- orthorhombic AsBGa2N2 (space group Imm2): r²SCAN mean electron mass 0.19 electron masses